DFT results

AM05 run on Au5Pt4 in I4/mmm finished: near-Fermi-level density of states (DOS, window half-width ≈ 0.2 eV) = 0.769 states/eV per atom
hybrid DFT (HSE06) run on Rh4Al in I4/m, (110) surface, 4.2 Å film finished: near-Fermi-level density of states (DOS, window half-width ≈ 0.2 eV) = 0.615 states/eV per atom